Calculated properties

formula  space group  method  magnetization M [Bohr magnetons per atom]
Sc$_{4}$ZrTaCo$_{6}$  No. 139  HSE12s  0.3